## Sc5InN6 (P2/m, No. 10)
PBE results
calculated largest gap near EF: 0.556 eV
calculated HOMO-LUMO gap: 0.556 eV